Simulation summary

We ran DFT (PBE) on Nb2HfCN2 (space group I4/mmm) and found that its electronic DOS in a window of about ±0.2 eV centered on the Fermi energy is 0.424 states/eV per atom.

When SnCd3Se2Te2 (space group Pm) (on the lattice of SnGe3Se2Te2) is calculated with rev-vdW-DF2, the electronic DOS in a window of about ±0.2 eV centered on the Fermi energy is 0.247 states/eV per atom.

When PbBi (space group C2/m) is calculated with r2SCAN meta-GGA, the electronic DOS in a window of about ±0.2 eV centered on the Fermi energy is 0.532 states/eV per atom.

When WNb2 (space group P-3m1) is calculated with DFT-LDA, the electronic DOS in a window of about ±0.2 eV centered on the Fermi energy is 0.938 states/eV per atom.

We ran DFT (PBE) on Pd2GeBi (space group Cm) (+0.5% uniaxial strain along [100]) and found that its electronic DOS in a window of about ±0.2 eV centered on the Fermi energy is 0.354 states/eV per atom, its strain energy is 0.072 meV atom⁻¹ and its uniaxial stress (tension positive) is 0.286 GPa.

When NiAs-type MoN (external pressure of 10 GPa) is calculated with optB88-vdW, the electronic DOS in a window of about ±0.2 eV centered on the Fermi energy is 0.481 states/eV per atom and the average Fermi velocity is 6.797 10⁵ m/s.

When Tl (space group Im-3m) is calculated with WC, the electronic DOS in a window of about ±0.2 eV centered on the Fermi energy is 0.446 states/eV per atom, the average Fermi velocity is 12.87 10⁵ m/s, the ħω_p (directional average) is 8.705 eV and the direction-averaged resistivity scaling figure of merit (ρ_0λ) is 9.074 10⁻¹⁶ Ω m².

We ran DFT (PBE) on Zr4TaC5 (space group I4/mmm) (+1.6% strain applied along the [100] axis) and found that its electronic DOS in a window of about ±0.2 eV centered on the Fermi energy is 0.201 states/eV per atom.

When rock-salt LaTe (space group Fm-3m) is calculated with DFT (PBE), the electronic DOS in a window of about ±0.2 eV centered on the Fermi energy is 0.726 states/eV per atom, the average Fermi velocity is 6.164 10⁵ m/s, the shear modulus (VRH average) is 21.71 GPa, the E_VRH is 57.62 GPa, the elastic stiffness constant C11 is 140.2 GPa and the elastic stiffness constant C12 is 12.98 GPa.

We ran DFT-LDA on Co5NiSi3 (space group Amm2) (lattice fixed to that of Pt5NiSi3) and found that its electronic DOS in a window of about ±0.2 eV centered on the Fermi energy is 1.448 states/eV per atom, its spin polarisation near the Fermi level is -73.66 % and its highest spin moment of any atom is 1.306 μB.

When Ti2W3Cu (space group C2) is calculated with r2SCAN meta-GGA, the electronic DOS in a window of about ±0.2 eV centered on the Fermi energy is 0.970 states/eV per atom.

When BSb3As4 (space group Amm2) is calculated with PBEsol+D3, the electronic DOS in a window of about ±0.2 eV centered on the Fermi energy is 0.323 states/eV per atom.

We ran PBE+D2 on LiAsSe2 (space group P4/mmm) (remark: doubtful) and found that its electronic DOS in a window of about ±0.2 eV centered on the Fermi energy is 0.160 states/eV per atom.

When Ag3In2Sn (space group P4/mmm) (+1.5% strain applied along the [100] axis) is calculated with r2SCAN meta-GGA, the electronic DOS in a window of about ±0.2 eV centered on the Fermi energy is 0.352 states/eV per atom and the uniaxial stress (tension positive) is 0.672 GPa.

When Co3Ni4Cu3 (space group P3m1) is calculated with vdW-DF, the electronic DOS in a window of about ±0.2 eV centered on the Fermi energy is 0.918 states/eV per atom, the spin polarisation near the Fermi level is -58.49 % and the highest spin moment of any atom is 1.637 μB.

We ran DFT (PBEsol) on Th3Al2 (space group P4/mbm) ((001) in-plane biaxial strain of -1.5%) and found that its electronic DOS in a window of about ±0.2 eV centered on the Fermi energy is 1.166 states/eV per atom, its strain energy is 4.753 meV atom⁻¹ and its average of the two in-plane principal stresses (tension taken as positive) is -1.757 GPa.

We ran DFT (PBEsol) on NbSiC2 (space group P63mc) (at 10 GPa) and found that its electronic DOS in a window of about ±0.2 eV centered on the Fermi energy is 0.409 states/eV per atom.

We ran DFT (PBE) on ordered In0.5Ga0.25Al0.25Sb (space group P3m1) ((11-20) in-plane biaxial strain of -1.2%) and found that its electronic DOS in a window of about ±0.2 eV centered on the Fermi energy is 0.025 states/eV per atom, its strain energy is 2.566 meV atom⁻¹ and its average of the two in-plane principal stresses (tension taken as positive) is -1.021 GPa.

When ordered Zr0.5Ti0.5N (space group P4/mmm) is calculated with revTPSS, the electronic DOS in a window of about ±0.2 eV centered on the Fermi energy is 0.420 states/eV per atom and the average Fermi velocity is 7.228 10⁵ m/s.

We ran r2SCAN meta-GGA on ordered InTe0.5Se0.5 (space group P4/mmm) (external pressure of 6 GPa) (remark: doubtful: the k-mesh, or the interpolation on it, may be too coarse) and found that its electronic DOS in a window of about ±0.2 eV centered on the Fermi energy is 0.431 states/eV per atom and its average Fermi velocity is 7.587 10⁵ m/s.

We ran SCAN on RuSi2 (space group Fm-3m) and found that its electronic DOS in a window of about ±0.2 eV centered on the Fermi energy is 0.694 states/eV per atom and its average Fermi velocity is 6.036 10⁵ m/s.

We ran DFT (PBEsol) on NiPtAl3 (space group P3m1) and found that its electronic DOS in a window of about ±0.2 eV centered on the Fermi energy is 0.209 states/eV per atom.

We ran DFT (PBE) on Cu (+0.8% strain applied along the [111] axis) and found that its electronic DOS in a window of about ±0.2 eV centered on the Fermi energy is 0.292 states/eV per atom, its average Fermi velocity is 11.01 10⁵ m/s, its strain energy is 0.402 meV atom⁻¹ and its uniaxial stress (tension positive) is 1.446 GPa.

We ran DFT-LDA on Sc2AlP3 (space group P-6m2) (at 5 GPa) and found that its electronic DOS in a window of about ±0.2 eV centered on the Fermi energy is 0.194 states/eV per atom.